Simulation summary

Task: estimate the DFT (r2SCAN) result for intermetallic Ta5CrRu4 in #123.
Answer: compression modulus 257 GPa

Q: What does DFT (r2SCAN) give for erbium nickel arsenide (ErNi4As2) in #136?
A: The compression modulus is 165 GPa.

Task: estimate the r2SCAN+rVV10 result for C6H12N6O10Zn in #2.
Answer: compression modulus 25 GPa

Q: What does r2SCAN+U give for CaMnP2O7 in #2?
A: The compression modulus is 70 GPa.